Simulation summary

| formula | symmetry | case | method | remark | result |
|---|---|---|---|---|---|
| Ca6PdSb2 | P-62m | - | DFT (r2SCAN) | - | electronic DOS in a window of about ±0.4 eV centered on the Fermi energy 0.551 states/eV per atom |
| Zr<sub>5</sub>Si<sub>2</sub>As | No. 69 | neutral Si<sub>i</sub> defect, 32-atom supercell | DFT (r2SCAN) | - | electronic DOS in a window of about ±0.4 eV centered on the Fermi energy 0.651 states/eV per atom |
| SrCu<sub>2</sub>AsSb | No. 129 | Bi<sub>Sb</sub> defect, 1 of 8 replaced | HISS | - | electronic DOS in a window of about ±0.4 eV centered on the Fermi energy 0.268 states/eV per atom |
| LaPt<sub>3</sub>Al<sub>2</sub> | No. 63 | - | SCAN+rVV10 | - | electronic DOS in a window of about ±0.4 eV centered on the Fermi energy 0.439 states/eV per atom |
| Ca<sub>2</sub>IrB | No. 160 | Ga<sub>B</sub> defect, 1 of 13 replaced | WC | - | electronic DOS in a window of about ±0.4 eV centered on the Fermi energy 0.580 states/eV per atom |
| BaSn2Ge2 | I4/mmm | neutral C interstitial, 25-atom cell | hybrid DFT (HSE06) | doubtful | electronic DOS in a window of about ±0.4 eV centered on the Fermi energy 0.319 states/eV per atom |
| AuAg7 | Fm-3m | neutral O interstitial, 32-atom cell | DFT (r2SCAN) | doubtful | electronic DOS in a window of about ±0.4 eV centered on the Fermi energy 0.270 states/eV per atom |
| ThIrAl | P31m | Fe substituting for Ir (next to 3 Al and 6 Th), 1 in 9 | DFT (LDA) | - | electronic DOS in a window of about ±0.4 eV centered on the Fermi energy 0.696 states/eV per atom |
| Sr<sub>2</sub>LaMn<sub>2</sub>O<sub>7</sub> | No. 107 | neutral Va<sub>O</sub> defect (site 4 of 5), 48-atom supercell | WC | - | electronic DOS in a window of about ±0.4 eV centered on the Fermi energy 0.147 states/eV per atom; near-E<sub>F</sub> spin polarization 44.82 %; net spin magnetic moment per cell 29.86 μ_B; max. atomic spin moment m<sub>s</sub> 3.381 μ_B |
| TaSn<sub>2</sub>PtSe<sub>8</sub> | No. 6 | neutral Va<sub>Se</sub> defect (site 2 of 8), 36-atom supercell | r²SCAN+D3(BJ) | doubtful: the average over energy may be far from the value at the Fermi level itself, and can even change the other way | electronic DOS in a window of about ±0.4 eV centered on the Fermi energy 0.229 states/eV per atom |
| Ga4N2AsSb | P-4m2 | Te substituting for Sb, 1 in 4 | DFT (LDA) | doubtful | electronic DOS in a window of about ±0.4 eV centered on the Fermi energy 0.187 states/eV per atom |
| Ca<sub>2</sub>PdZn<sub>4</sub>Si<sub>3</sub> | No. 115 | Cd<sub>Ca</sub> defect, 1 of 8 replaced | DFT (r2SCAN) | - | electronic DOS in a window of about ±0.4 eV centered on the Fermi energy 0.300 states/eV per atom |
| HfTiSSe<sub>3</sub> | No. 156 | I<sub>Se</sub> defect (site 6 of 6), 1 of 18 replaced | HSE06+D3(BJ) | - | electronic DOS in a window of about ±0.4 eV centered on the Fermi energy 0.236 states/eV per atom |
| Ca<sub>3</sub>La<sub>5</sub>Se<sub>8</sub> | No. 166 | - | mTASK | - | electronic DOS in a window of about ±0.4 eV centered on the Fermi energy 0.395 states/eV per atom |
| Sr<sub>2</sub>Zn<sub>4</sub>AlGe<sub>3</sub> | No. 115 | neutral Va<sub>Zn</sub> defect (site 3 of 3), 30-atom supercell | hybrid DFT (HSE06) | doubtful | electronic DOS in a window of about ±0.4 eV centered on the Fermi energy 0.224 states/eV per atom |
| Rb<sub>2</sub>NaHgF<sub>6</sub> | No. 225 | Cd<sub>Hg</sub> defect, 1 of 4 replaced | DFT-PBEsol | doubtful: the average over energy may be far from the value at the Fermi level itself, and can even change the other way | electronic DOS in a window of about ±0.4 eV centered on the Fermi energy 0.502 states/eV per atom |